Simulation summary

We ran DFT (r2SCAN) on ScHfAs2 (R-3m) and found that its states at Fermi level with spin-orbit coupling is 0.39 per eV per atom.
We ran r2SCAN+rVV10 on CuRhSb6 (C2/m, monoclinic) and found that its states at Fermi level with spin-orbit coupling is 0.40 per eV per atom.
We ran DFT (r2SCAN) on Al5CuIr4 (P4/mmm, tetragonal) and found that its states at Fermi level with spin-orbit coupling is 0.19 per eV per atom and its cohesive energy with spin-orbit coupling is 5.60 eV/atom.
We ran DFT (r2SCAN) on PtCu15Au4 (P4/mmm) and found that its states at Fermi level with spin-orbit coupling is 0.22 per eV per atom.
We ran DFT (r2SCAN) on Pd3La2Sb (P63/mmc, hexagonal) and found that its states at Fermi level with spin-orbit coupling is 0.26 per eV per atom.
When Ga3Ta2 (C2/m, monoclinic) is calculated with DFT (r2SCAN), the states at Fermi level with spin-orbit coupling is 0.39 per eV per atom.
We ran DFT (r2SCAN) on Ag5Hf3 (P4/mmm, tetragonal) and found that its states at Fermi level with spin-orbit coupling is 0.60 per eV per atom.
When Ta3Hf3N (Fd-3m, cubic) is calculated with DFT (r2SCAN), the states at Fermi level with spin-orbit coupling is 0.89 per eV per atom and the cohesive energy with spin-orbit coupling is 6.99 eV/atom.
We ran DFT (r2SCAN) on Pd2IrCa8 (C2/m, monoclinic) and found that its states at Fermi level with spin-orbit coupling is 0.55 per eV per atom.
We ran DFT (r2SCAN) on ZnAu2MgLa (I-4m2, tetragonal) and found that its states at Fermi level with spin-orbit coupling is 0.58 per eV per atom.
We ran DFT (r2SCAN) on SnRu5Hf4 (P4/mmm, tetragonal) and found that its states at Fermi level with spin-orbit coupling is 0.13 per eV per atom.
When SnTa8 (I4/mmm, tetragonal) is calculated with DFT (r2SCAN), the states at Fermi level with spin-orbit coupling is 1.03 per eV per atom.
We ran DFT (r2SCAN) on Sn3PtPdRhLa3 (P-6, hexagonal) and found that its states at Fermi level with spin-orbit coupling is 0.31 per eV per atom.
When Cu2YbGe2 (I4/mmm, tetragonal) is calculated with DFT (r2SCAN), the states at Fermi level with spin-orbit coupling is 0.87 per eV per atom.
We ran DFT (r2SCAN) on IrMo2V5 (I4/mmm, tetragonal) and found that its states at Fermi level with spin-orbit coupling is 0.47 per eV per atom.
We ran DFT (r2SCAN) on Au4Cu2Y (I4/mmm, tetragonal) and found that its states at Fermi level with spin-orbit coupling is 0.46 per eV per atom.